First-principles data

Q: What does rev-vdW-DF2 give for WOCl4 (No. 79) (remark: without LO-TO splitting)?
A: The highest-frequency Γ mode without LO–TO splitting is 773 cm^-1.